Calculations on a surface Si atom (bonded to 4 O, and to Mo of the adsorbate; 1.4 Å below the adsorbate-free surface's top heavy atom) beside intact adsorbed Mo(C6H6)2 on dried a-SiO2 with strained, exposed Si atoms and 1.4 free OH groups per nm² (at a coverage of 0.69/nm²) with r²SCAN ΔSCF on r²SCAN+rVV10 geometries (remark: its lab check passed, but had no case like this; one small patch, and a learned potential made the glass; the surface is metastable, as it has a lower form) yield a Si 2p3/2 binding energy (referenced to the vacuum level of the adsorbate-free surface, calibrated to one measured line) of 108.14 eV, a Si 2p3/2 CLS relative to the substrate component of -0.67 eV, an initial-state term of ΔEB(Si 2p3/2) relative to the substrate line of 0.53 eV and a final-state term of ΔEB(Si 2p3/2) relative to the substrate peak of -1.20 eV. With HSE06 ΔSCF on r²SCAN+rVV10 geometries, we obtain for a Si atom (in Cl3Si; bonded to 3 Cl, and to Ge of the surface; one of 2 alike) of the adsorbed product of the step Si2Cl6 → SiCl3* + SiCl3* (SiCl3 = trichlorosilyl) on clean Ge(100)-p(2×2) with buckled dimers (at a coverage of 0.78/nm²) (remark: its lab check passed, but had no case like this; the product may have lower forms) a Si 2p3/2 binding energy (referenced to the vacuum level of the adsorbate-free surface, calibrated to one measured line) of 107.00 eV. Calculations on a Si atom (bonded to 4 F, and to N of the surface) of intact adsorbed SiF4 on adsorbate-free β-Si3N4(0001) (at a coverage of 0.67/nm²) with HSE06 ΔSCF on r²SCAN+rVV10 geometries (remark: its lab check passed, but had no case like this; the surface is metastable, as it has a lower form; partly dissociated, with a bond stretched by over 18%; at best metastable, as a reacted form is lower) yield a Si 2p3/2 binding energy (referenced to the vacuum level of the adsorbate-free surface, calibrated to one measured line) of 111.02 eV and a Si 2p3/2 CLS relative to the substrate component of 4.21 eV. Calculations on a Si atom (bonded to 4 Cl, and to Ta of the surface) of intact adsorbed SiCl4 on uncovered, distorted (100) face of TaN in its cubic phase (at a coverage of 0.65/nm²) with r²SCAN ΔSCF on r²SCAN+rVV10 geometries (remark: its lab check passed, but had no case like this; the thin slab distorts; the surface is metastable, as it has a lower form; partly dissociated, with a bond stretched by over 18%; the slab is probably too thin, so it may be 0.4 eV off; at best metastable, as a reacted form is lower) yield a Si 2p3/2 binding energy (referenced to the Fermi level, calibrated to one measured line) of 101.85 eV. Calculations on a Si atom (bonded to H and 3 N) of intact adsorbed SiH(NMe2)3 on bare C54-phase TiSi2(001) (at a coverage of 0.64/nm²) with PBEsol ΔSCF on r²SCAN+rVV10 geometries (remark: its lab check passed, but had no case like this; the thin slab distorts; the surface is metastable, as it has a lower form; the hole is probably overscreened in this small cell) yield a Si 2p3/2 binding energy (referenced to the Fermi level, calibrated to one measured line) of 101.82 eV and a Si 2p3/2 CLS relative to the substrate component of 2.67 eV. Calculations on a Si atom (in C5H16NSi, which has no bond to the surface; bonded to 3 C and N) of reacted SiMe3(NMe2) (turned into C5H16NSi (with H from the slab, with no bond to the surface)) on a-Ta2O5 (4.7 OH/nm²) (at a coverage of 0.79/nm²) with r²SCAN ΔSCF on r²SCAN+rVV10 geometries (remark: its lab check passed, but had no case like this; one small patch, and a learned potential made the glass; the surface is metastable, as it has a lower form; other products may be lower) yield a Si 2p3/2 binding energy (referenced to the vacuum level of the adsorbate-free surface, calibrated to one measured line) of 106.48 eV. Calculations on a surface Si atom (bonded to 2 Ge, and to 2 O of the adsorbate; 1.2 Å below the adsorbate-free surface's top heavy atom) beside intact adsorbed RuO4 on (100)-oriented Si0.5Ge0.5 in the 2×1 dimer reconstruction with one chemisorbed Cl at every dimer atom (at a coverage of 0.82/nm²) with HSE06 ΔSCF on r²SCAN+rVV10 geometries (remark: its lab check passed, but had no case like this; one random arrangement of the alloy; at best metastable, as a reacted form is lower; a bond of the surface opens) yield a Si 2p3/2 binding energy (referenced to the vacuum level of the adsorbate-free surface, calibrated to one measured line) of 106.69 eV and a Si 2p3/2 CLS relative to the substrate component of 1.26 eV. Calculations on a Si atom (in I2Si; bonded to 2 I, and to Co and Si of the surface) of reacted SiI4 (split into I2Si (on Co and Si) and 2 × I (on Co and Si)) on CoSi2(111) (bare, Si-Co-Si termination) (at a coverage of 0.91/nm²) with r²SCAN ΔSCF on r²SCAN+rVV10 geometries (remark: its lab check passed, but had no case like this; other products may be lower) yield a Si 2p3/2 binding energy (referenced to the Fermi level, calibrated to one measured line) of 100.12 eV, a Si 2p3/2 CLS relative to the substrate component of 0.73 eV, an initial-state term of ΔEB(Si 2p3/2) relative to the substrate line of 1.10 eV and a final-state term of ΔEB(Si 2p3/2) relative to the substrate peak of -0.37 eV.